Computed values

compound  system  theory  remark  work function Φ [eV]
Ir<sub>2</sub>MnTe<sub>6</sub>  (010)-oriented film, about 8 Å thick (on the ordered crystal's own axes), with Rh for the outermost Ir  r2SCAN  doubtful  4.8